DFT results

Crystal & Symmetry & Method & Remark & V/N [Å^3/atom] \\
\hline
Cs2PbSbH & P2_1/m, No. 11 & PET-MAD-S 1.6 (machine-learned potential) & - & 40.1 \\
HfNbCrN3 & C2/m, No. 12 & DFT (r2SCAN) & not the ground state & 10.6 \\